Computed values

bare Si(100), with buckled dimers (p(2×2)) versus amorphous Si3N4 with 4.3 NH2 and 4.3 NH per nm², initial uptake of SiCl4 with no inhibitor, p_precursor = 10 Pa
functional: transition-state theory on optB88-vdW//r²SCAN+rVV10 (no better than guessing on published processes)
remark: r2SCAN+rVV10 missed its lab check on sticking probabilities; first steps on ideal surfaces, not a film's selectivity; one patch of a glass that a learned potential made; the slab has a lower form; this approach missed its lab check on selectivity; uptake on bare Si may be too low
log10 uptake rate ratio (bare Si to Si3N4) at 400 °C: -1.4
log10 uptake rate ratio (bare Si to Si3N4) at 500 °C: -1.2
log10 uptake rate ratio (bare Si to Si3N4) at 600 °C: -1.8